Simulation summary

monoclinic Sr4CdInSnSi (Cm) / PET-OMAD-S (machine-learned potential) / K_0: 31 GPa
orthorhombic KRbCdCl2Br2 (Cmcm) / PET-OMAD-S+D3(BJ) (machine-learned potential) / K_0: 24 GPa